DFT results

DFT (PBEsol) run on Mo_Cu substitutional defect at the Σ5(310)[001] STGB in fcc Cu, one Mo atom per 0.20 nm² of GB area, tension normal to the GB at 0 K, lateral lattice parameters fixed, 40-site bicrystal, minimum width 3.6 Å, GB spacing 12 Å (remark: not checked against measurements) finished: relative change in ideal tensile strength σ_max from the clean-boundary value = 25.8 %